* Co₂Ni₂Cu₃ [C2/m, #12]: PBEsol electronic DOS in a window of about ±0.4 eV centered on the Fermi energy 0.933 states/eV per atom, degree of spin polarisation around E_F -58.69 %, maximum spin magnetic moment on a single atom 1.584 μ_B
* Sc₄InN₃ [P6₃/mmc, #194], neutral native Sc interstitial (Scᵢ), simulation box of 48 atoms: PBEsol electronic DOS in a window of about ±0.4 eV centered on the Fermi energy 0.289 states/eV per atom